DFT results

compound  symmetry  method  remark  energy relative to the composition-weighted average of Ba$_{3}$Pb$_{2}$Nb$_{4}$O$_{15}$ and Sr$_{3}$Pb$_{2}$Nb$_{4}$O$_{15}$ in their P3m1 forms [meV/atom]
Ba$_{2}$SrPb$_{2}$Nb$_{4}$O$_{15}$  P3m1, No. 156  HSE06  doubtful: the cell and its end members may not have kept one structure  -1.772